- cubic Ga1 Hf1 In1 Y1 in F4̄3m: SOGGA (remark: without LO-TO splitting) highest Γ-point phonon frequency 177 1/cm